We ran PBEsol + Boltzmann transport with a constant mean free path on the yttrium osmium boride YOsB4 in Pbam (r²SCAN geometry, c < a < b setting) (remark: the same calculation in r2SCAN missed its lab check) and found that its ordinary weak-field Hall coefficient at 295 K (negative if electron-like) (field along a) is -7.58 ×10⁻¹⁰ m³/C, its ordinary weak-field Hall coefficient at 295 K (negative if electron-like) (field along b) is -8.63 ×10⁻¹⁰ m³/C, its ordinary weak-field Hall coefficient at 295 K (negative if electron-like) (field along c) is -8.52 ×10⁻¹⁰ m³/C and its ordinary weak-field Hall coefficient at 295 K (negative if electron-like) (averaged over directions) is -8.24 ×10⁻¹⁰ m³/C.
When Hf0.5Zr0.5O2 (polar orthorhombic Pca2₁) doped with Sc on 6.25% of the cation sublattice and charge-balanced by vacancies on 1.56% of O sites ((111)-oriented film, ε = +1% (biaxial), one Hf15Zr15Sc2O63 special quasirandom structure, monodomain, x1 along the long cell axis, x3 along P referenced to fluorite) is calculated with r2SCAN+rVV10 (remark: not checked against measurements), the piezoelectric constant d33,f of a clamped film (along its normal) is -0.88 pm/V.
When the reaction Hf(NMe2)4 → Hf(NMe2)3* + NMe2* (Hf(NMe2)4 = tetrakis(dimethylamido)hafnium) at a full inhibitor layer of butylphosphonic acid (bound by BuPO3H2 → PC4H10O3* + H*; 3.8 per nm²) on clean (001) surface of C54-TiSi2 (1.57 nm² supercell, gas pressure 10 Pa) is calculated with transition-state theory on rev-vdW-DF2//r2SCAN+rVV10 (remark: not checked against measurements; from a constrained structure, not a true saddle; other bonds change too; the slab has a lower form; the top may be a constrained point on the way into the layer; with estimated vibrations), the log10 of the net rate per site in s⁻¹, ignoring competing reactions (150 °C) is -26.4, the log10 of the net rate per site in s⁻¹, ignoring competing reactions (250 °C) is -22.8 and the log10 of the net rate per site in s⁻¹, ignoring competing reactions (350 °C) is -20.2.
When the reaction Ru(EtCp)(NC4H4) → Ru(EtCp)* + NC4H4* (Ru(EtCp)(NC4H4) = (ethylcyclopentadienyl)(pyrrolyl)ruthenium) on bare Mo(110) (1.12 nm² cell) is calculated with r2SCAN+rVV10, the Ru-N distance at the transition state (a bond that the reaction breaks) is 4.06 Å, the Ru-C distance at the transition state (a bond that the reaction breaks, shortest of 4) is 2.88 Å, the Ru-C distance at the transition state (a bond that the reaction breaks, longest of 4) is 5.21 Å and the lower bound on the transition state's imaginary frequency is 56 cm-1.
We ran PBE0-D3(BJ)//ωB97X-D3(BJ) on the gas-phase electron-impact dissociative ionization e + RhF5 → RhF4⁺ + F + 2e (remark: not checked against measurements; a ground state's spin is unsure) and found that its thermochemical threshold energy at 0 K is 13.86 eV.
We ran DD-r2SCAN on cobalt on a lattice site (Co_{Ge}) in Ge-I (overall spin moment 1 μB when the defect charge is 0, 2 μB when it is -1) (remark: may be a broken-symmetry spin state; depends on the cell's size; such values missed their lab check) and found that its relaxation energy (charge 0, from the geometry of charge -1) is 0.03 eV, its Huang Rhys factor (charge 0, from the geometry of charge -1) is 3.0, its effective phonon energy (charge 0, along the 0/-1 configuration coordinate) is 9 meV, its relaxation energy (charge -1, from the geometry of charge 0) is 0.03 eV, its Huang Rhys factor (charge -1, from the geometry of charge 0) is 3.2 and its effective phonon energy (charge -1, along the 0/-1 configuration coordinate) is 11 meV.
We ran r²SCAN on a vacancy–boron defect pair (V_{Si}–B_{Si}) in zinc-blende SiGe (an ordered alloy, charge -1, Cs symmetry, local vibrational mode: the 2nd highest of 3) (remark: a nearby empty level may soften the modes too much; another spin is lower in r2SCAN) and found that its isotope shift of the harmonic wavenumber (¹⁰B in place of ¹¹B at the defect's B) is 24.8 cm-1.
When w-AlN:B with B at 8.33% of cation sites, filling adjacent (0001) cation layers successively (stress-free Al44B4N48 supercell, coherent polarization reversal via the layered hexagonal structure) is calculated with r²SCAN (remark: the same calculation in r2SCAN+rVV10 missed its lab check; real films switch at far lower fields), the intrinsic coercive field from the path's steepest slope (forward) is 35.5 MV/cm and the intrinsic coercive field from the path's steepest slope (backward) is 35.4 MV/cm.
When an O atom (bonded to 2 In and 1 Ga; 3.39 Å from the defect) at an O vacancy (charge +2; the missing O was bonded to 2 Ga and 1 Zn; nearest metals Ga at 2.1 Å, Zn at 2.4 Å, Zn at 3.1 Å, Ga at 3.2 Å and Zn at 3.5 Å) in a-InGaZnO (In:Ga:Zn = 1:1:2) is calculated with HSE06 on r2SCAN geometries (remark: such values missed their lab check; a learned potential made the glass), the quadrupole coupling C_Q of ¹⁷O is 5.57 MHz.
We ran RPBE on rescaled r2SCAN geometries on a free-standing 1.24 nm thick (110) film of CoSi in P213 (24 atomic layers, both faces Si-terminated and cut 0.58 Å above the next Co/Si layer) (remark: this method missed its lab check on elements' work functions) and found that its work function is 4.90 eV.
We ran DFT-LDA on rutile-type TiO2 with 1 Si substituted for Ti per 8 formula units (film orientation: (101), in-plane lattice: clamped to IrO2, space group: P-1, axes: ideal rutile cell) (remark: not checked against measurements) and found that its lattice constant a is 4.573 Å, its lattice constant b is 4.440 Å, its lattice constant c is 2.897 Å, its volume per formula unit is 29.41 Å³ and its largest deviation of a cell angle from 90° is 0.5 degrees.
When an N atom (bonded to 2 C and Ta; N-C 1.44 Å, N-Ta 2.06 Å) of intact adsorbed Ta(NMe2)5 on clean (100)-oriented TiN surface (coverage = 0.86/nm2) is calculated with r2SCAN+rVV10, the height above the adsorbate-free surface's top heavy atom is 4.4 Å.
When Sn segregated at the Σ5 (210)[001] symmetric tilt grain boundary in fcc Rh (Γ = 1/0.81 atoms/nm²) is calculated with GGA-PBEsol (remark: the same calculation in r2SCAN missed its lab check), the segregation energy from a substitutional site in bulk Rh (negative if bound) (most stable site) is -0.69 eV.
When acid hydrolysis of the Al–Sb bond in the AlSb cluster model Al(OH)2(H2O)-SbH2 by aqueous H3O⁺ (3 extra explicit H2O, [etchant] = 1 M, hydrolysis pathway) is calculated with ωB97M-V/SMD//B3LYP-D4 (remark: this method missed its lab check; the change with temperature is unreliable; the metal has fewer neighbors than in many solids, so may react far more easily than its film; the metal may hold too few waters; ωB97M-V's barriers on metals are below measured ones), the Gibbs energy barrier at 80 °C (largest rise from the reactants or any minimum reached first) is 37.4 kJ/mol, the log10 of the Eyring rate per bond in s⁻¹ (80 °C, 1 mol/L of etchant) is 7.3, the Gibbs energy barrier at 160 °C (largest rise from the reactants or any minimum reached first) is 55.5 kJ/mol and the log10 of the Eyring rate per bond in s⁻¹ (160 °C, 1 mol/L of etchant) is 6.3.
When gaseous Hf(NMe2)4(thf) (thf: tetrahydrofuran) is calculated with PBE0-D3(BJ), the shortest Hf-N distance (centre to ligand) is 2.051 Å, the longest Hf-N distance (centre to ligand) is 2.064 Å, the Hf-O distance (centre to ligand) is 2.464 Å, the intrinsic atomic orbital charge on the central Hf is 1.37 e and the Bader charge on the central Hf is 2.50 e.
When H at an interstitial site in amorphous Sn-Zn oxide (Sn:Zn = 1:2 at. ratio) (charge -1, H coordinated by 2 Zn (1.62 Å, 1.67 Å), nearest-neighbour O of H at 2.54 Å) is calculated with r²SCAN (remark: a learned potential made the glass; this method's wavenumbers just missed their lab check), the highest harmonic wavenumber of H is 1726 cm-1 and the Bader charge of H is -0.42 e.
We ran LAK + Landauer transport on the asymmetric 33.6° grain boundary (-2 -13 5)/(-3 -3 2) (Σ33) in fcc Au (remark: the same calculation in r2SCAN missed its lab check; a form of nearly equal energy has another resistance) and found that its specific resistance is 0.273 fΩ m², its mean electron reflection probability (incident from the (-2 -13 5) grain) is 20.5 %, its mean electron reflection probability (incident from the (-3 -3 2) grain) is 18.0 % and its Landauer conductance per area is 0.7051 ×10¹⁵ S/m².
We ran rev-vdW-DF2 on Al–Br bond scission on Al-terminated Al3Ti(110) (*Al(N(CH3)2)Br2 → *Al(N(CH3)2)Br + *Br) and found that its Al-Br distance in the transition state (breaking bond) is 3.27 Å, its magnitude of the transition state's imaginary frequency (rigid slab) is 37 cm-1, its net Bader charge on the adsorbate in the transition state is -1.31 e and its zero-point correction to the forward barrier is -0.01 eV.
When H2SO4-assisted hydrolysis of the Si–O bond in the SiO2 cluster model Si(OSiH3)2F-OSiH3 in aqueous solution (explicit solvation by 3 extra waters, 1 molar etchant in preassociated form, associative channel) is calculated with ωB97M-V/C-PCM//B3LYP-D4 (remark: this method missed its lab check), the Gibbs energy of the reactant complex relative to the separated reactants (25 °C) is 32.5 kJ/mol, the Gibbs energy of the first transition state relative to the separated reactants (Si-O forms, 25 °C) is 65.8 kJ/mol, the Gibbs energy of the first intermediate relative to the separated reactants (adduct, 25 °C) is 62.6 kJ/mol, the Gibbs energy of the second transition state relative to the separated reactants (2 H transfers, 25 °C) is 81.4 kJ/mol, the Gibbs energy of the second intermediate relative to the separated reactants (adduct, 25 °C) is 62.1 kJ/mol and the Gibbs energy of the third transition state relative to the separated reactants (Si-O breaks, 25 °C) is 65.1 kJ/mol.
We ran a collision-limit estimate on ωB97M(2)//PBE0-D3(BJ) on the gas-phase reaction SnCl3(acac) → SnCl3 + acac (acac: acetylacetonato) (remark: not checked against measurements) and found that its log10 of an upper bound on the high-pressure rate constant in s⁻¹ (200 °C) is -14.2, its log10 of an upper bound on the high-pressure rate constant in s⁻¹ (300 °C) is -8.2 and its log10 of an upper bound on the high-pressure rate constant in s⁻¹ (400 °C) is -4.0.
We ran r2SCAN+rVV10 on the band of the torsion of OH bonded to Si (one mode per cell) at the reacting site after the step O-H* + Si(nPr)(OMe)3 → O-Si(nPr)(OMe)2* + MeOH on hydroxylated α-cristobalite SiO2(101) (single silanols, 4.9 OH/nm²) (1.6 nm² per periodic cell) (remark: not checked against measurements; the product may have lower forms) and found that its infrared intensity (per cell, field normal to the surface) is 0.0 km/mol.
When solid Pd(C8H11O2)2 (C8H11O2 has SMILES CC(=O)C1=C([O-])CCCC1) (Pbca molecular crystal, 4 f.u. per primitive cell) is calculated with rev-vdW-DF2 (remark: this method missed its lab check on differences between like compounds; this functional's sublimation energies depend on the pseudopotentials), the static sublimation energy (no vibrations) is 166.8 kJ/mol, the sublimation enthalpy at 298 K (estimated as the static energy minus 2RT) is 161.8 kJ/mol, the energy to separate the crystal into unrelaxed molecules is 169.3 kJ/mol and the energy change of a free molecule on relaxing from its shape in the crystal is -2.5 kJ/mol.
We ran r²SCAN on a Ga atom (bonded to 4 O; 3.93 Å from the defect) at interstitial H (charge +1; as a hydroxyl; nearest metals Zn at 2.4 Å, In at 2.5 Å, Zn at 2.8 Å, Zn at 2.9 Å and Ga at 3.2 Å) in low-density amorphous InGaZnO4 (4.75 g/cm³) (remark: not checked against measurements; a learned potential made the glass; includes a lasting rearrangement of the glass; without the cell's charged background, about 0.2 eV higher per unit of positive charge; with the core hole its sign may differ) and found that its initial-state Ga 1s binding-energy shift (relative to its element's mean in the defect-free film) is 0.09 eV and its initial-state Ga 1s binding-energy shift (relative to the same atom without the defect) is -0.13 eV.
We ran HSE06 ΔSCF on r2SCAN+rVV10 geometries on a Hf atom (in HfI2; bonded to 2 I, and to 3 O of the surface) of the adsorbed product of the step O-H* + O-HfI3* → (O)2HfI2* + HI (earlier: HfI4 binds at O-H and loses I as HI) on hydroxylated monoclinic HfO2(-111), with 2.3 terminal OH and 2.3 bridging OH per nm² (coverage 0.76 per nm²) (remark: its lab check passed, but had no case like this; the product may have lower forms; less sure for a transition metal in a compound) and found that its core-level Hf 4f7/2 binding-energy shift (relative to the substrate's own line) is -0.24 eV.